Calculated properties

MS1 run on Zr2Si (I4/mcm, No. 140), Na_Si, 1-in-8 replacement (remark: doubtful: it includes the strain energy of another functional's geometry) finished: substitution energy = 4.99 eV
PBEsol run on CaGa2As2O7 (R32, No. 155), F_O (2-fold site), 1-in-21 replacement finished: substitution energy = 1.11 eV
r2SCAN+D3(BJ)-ATM run on NaBa3BiO6 (R-3c, No. 167), N_O, 1-in-24 replacement finished: substitution energy = 5.06 eV
PET-OMAD-S (machine-learned potential) run on Y4SiSeS2 (P2/m, No. 10), Hf_Y (next to 3 S, 1 Se and 2 Si), 1-in-16 replacement finished: substitution energy = 1.32 eV
r2SCAN run on cubic MgZrF6, Bi_Zr, 1-in-4 replacement finished: substitution energy = 9.75 eV
PBEsol run on Heusler NbCo2Al (Fm-3m), Ga substituting for Al, 1 in 8 finished: substitution energy = 0.32 eV
PET-OMat-S (machine-learned potential) run on CoFe (P-6m2, No. 187), Ni_Fe, 1-in-18 replacement finished: substitution energy = -0.36 eV
r2SCAN+rVV10 run on V6IrNi (Pm-3, No. 200), Cu_Ir, 1-in-4 replacement finished: substitution energy = 2.46 eV
PBEsol run on Cd3Hg3S2Te4 (Pm, No. 6), Sb_Te (site 3 of 4), 1-in-8 replacement finished: substitution energy = 1.19 eV
r2SCAN run on rhombohedral Sb (R-3m), Fe substituting for Sb, 1 in 32 finished: substitution energy = 2.54 eV
mBEEF run on CV2 (P-3m1, No. 164), Ag_V, 1-in-18 replacement (remark: doubtful: it includes the strain energy of another functional's geometry) finished: substitution energy = 3.63 eV
MACE-MPA-0 (machine-learned potential) run on L12 NbRu3 (Pm-3m, No. 221), Li_Ru, 1-in-24 replacement finished: substitution energy = 0.68 eV
PET-OMAD-S (machine-learned potential) run on SrMg6Ge2 (P4/mmm, No. 123), As_Ge, 1-in-8 replacement finished: substitution energy = -0.58 eV
r2SCAN run on Ni3N (P6322), Mn substituting for Ni, 1 in 18 finished: substitution energy = -0.63 eV
MACE-MPA-0 (machine-learned potential) run on Hf5Ga (Cmmm, No. 65), Ge_Ga, 1-in-6 replacement finished: substitution energy = -0.16 eV
HSE06 run on MnP-type PdSi (Pnma, No. 62), Ge_Pd, 1-in-16 replacement finished: substitution energy = 3.58 eV
r2SCAN run on Tl2PdCl3Br (Amm2, No. 38), Zn_Tl, 1-in-8 replacement finished: substitution energy = 1.53 eV
BEEF-vdW run on TiS3 (P21/m, No. 11), Sc_Ti, 1-in-8 replacement finished: substitution energy = -0.18 eV
optPBE-vdW run on hP12-WB2 (P63/mmc, No. 194), Ge_W, 1-in-16 replacement (remark: doubtful: it includes the strain energy of another functional's geometry) finished: substitution energy = 4.11 eV
r2SCAN+SOC run on LaY4Cu5 (P4/mmm, No. 123), Lu_Y (site 2 of 2), 1-in-16 replacement (remark: doubtful: it includes the strain energy of another functional's geometry) finished: substitution energy = -0.07 eV
HSE06 run on sphalerite (ZnS), Re_Zn, 1-in-16 replacement (remark: doubtful: it includes the strain energy of another functional's geometry) finished: substitution energy = 5.00 eV
SevenNet-0 (machine-learned potential) run on AlB2 (P6/mmm, No. 191), Ge_Al, 1-in-8 replacement finished: substitution energy = 2.58 eV
LDA run on Mg2MnCl6, O_Cl (next to 1 Mg and 2 Mn) in a sheet, 1-in-18 replacement (remark: doubtful: it includes the strain energy of another functional's geometry) finished: substitution energy = -0.66 eV
SOGGA11 run on Hf4InSn (P4/mcc), Ta substituting for Hf, 1 in 16 (remark: doubtful: it includes the strain energy of another functional's geometry) finished: substitution energy = 0.67 eV